DFT results

r2SCAN+rVV10 gives PH3 adsorbed on germanium (100)-(2×1) terminated with one Cl per dimer atom (0.78 intact molecules per nm²) a closest-contact distance between adsorbate P and surface Cl atoms not bonded to each other of 3.56 Å and a largest change in P-H bond length on adsorption of -0.001 Å.